Within PBEsol, Mn3CdGe2 in P6/mmm is found to have an elastic modulus C44 of 69.93 GPa, a Poisson's ratio (Hill) of 0.260, a polycrystalline longitudinal sound velocity of 5.073 km/s, a transverse sound velocity v_t of the polycrystalline aggregate of 2.888 km/s and an elastic-constant Debye temperature T_D of 381.3 K.
Within PBEsol, MnCo2Al2Ga2 in F222 is found to have a density of states within about 0.4 eV of the Fermi energy of 0.642 states/eV per atom, a degree of spin polarisation around E_F of -28.80 %, a highest spin magnetic moment among all atomic sites of 1.661 Bohr magnetons and a total-energy difference E − E(ordered P4mm) of -0.623 meV atom⁻¹.
Ba2HgMoO6 in I4/m was studied in HSE06, where its mass per unit volume equals 7.438 g cm⁻³, its average distance from each atom to its closest neighbor equals 2.117 Å, its a equals 5.901 Å, its unit-cell parameter c equals 8.555 Å and its mean Hg-site bond distance (CN = 6) equals 2.347 Å.
Within r2SCAN, Zr4MnPdP2 in Pm is found to have a density of states within about 0.2 eV of the Fermi energy of 0.562 states/eV per atom, a degree of spin polarisation around E_F of 4.73 % and a highest spin magnetic moment among all atomic sites of 2.781 Bohr magnetons.
LaYMn4Si4 in Cmmm was studied in r2SCAN, where its density of states within about 0.2 eV of the Fermi energy equals 0.573 states/eV per atom, its degree of spin polarisation around E_F equals -35.31 % and its highest spin magnetic moment among all atomic sites equals 2.477 Bohr magnetons.
IrCo5 in P-62m was studied in HSE06 (remark: doubtful: it relaxed to a cell whose proportions differ from the given one's by over 8%), where its cell volume per atom equals 12.1 Å³/atom.
Within LDA, ZrTa2Zn3 in P4/mmm is found to have a density of states within about 0.2 eV of the Fermi energy of 0.485 states/eV per atom.
Within mBJ, thortveitite-type scandium pyrogermanate in C2/m is found to have an optical absorption threshold at 10 per micron of 6.263 eV, a reflectance R at λ = 589 nm of 7.604 %, a real part of the complex refractive index at 589 nm of 1.762, a k at 589 nm of 0.000, a real part of the complex refractive index at 193 nm of 2.422 and a k at 193 nm of 0.275. In the lab, it shows a refractive index of 1.847.